Computed values

compound & symmetry & system & theory & result \\
\hline
ordered Sn$_{0.25}$Si$_{0.75}$C & Amm2, No. 38 & +4.5% strain applied along the [001] axis & revPBE & E(ε) − E(0) 19.38 meV/atom; uniaxial stress (tension positive) 11.91 GPa \\
Ga$_3$AlP$_3$As & Cm, No. 8 & (001)-plane biaxial strain: +3% & PET-OMat-S+D3(BJ) (machine-learned potential) & E(ε) − E(0) 16.43 meV/atom; ⟨σ$_∥$⟩ (tension positive) 4.084 GPa \\
CdHgSSe & R3m, No. 160 & +2.4% strain applied along the [0001] axis & PBEsol & E(ε) − E(0) 3.042 meV/atom; uniaxial stress (tension positive) 1.541 GPa \\
BiSbTe$_3$ & - & two-dimensional structure, strained +1.5% along both in-plane axes & PET-OMAD-S+D3(BJ) (machine-learned potential) & E(ε) − E(0) 2.481 meV/atom; average in-plane stress σ$_{2D}$ (+ tensile, − compressive) 0.836 N/m \\